A neutral Sr-on-Ba antisite in hexagonal ordered Ba0.5Sr0.5 [P6_3/mmc, no. 194] (36 atoms/cell) was studied in r²SCAN+SOC, where its DOS near E_F (about ±0.4 eV) equals 1.483 states/eV per atom.